Computed values

- Pca2₁ HfO2 with In on 6.25% and Ta on 6.25% of the cation sites, stress-free, one quasi-random Hf28In2Ta2O64 cell, uniform polarization reversal with oxygen crossing the cation planes, through Pbcm: LDA (remark: not checked against measurements) switching barrier 160.0 meV per formula unit, energy of the reversed state relative to the start, with the dopants left in place 0.6 meV per formula unit, spontaneous polarization (half the charge switched along c) 67.7 μC/cm²
- polar orthorhombic (Pca21) Hf0.5Zr0.5O2 with Ti on 6.25% of the cation sites, (111) film at 0% biaxial strain, one quasi-random Hf15Zr15Ti2O64 cell, uniform polarization reversal through the tetragonal structure: HSE06 on r2SCAN+rVV10 geometries (remark: not checked against measurements) switching barrier 49.8 meV per formula unit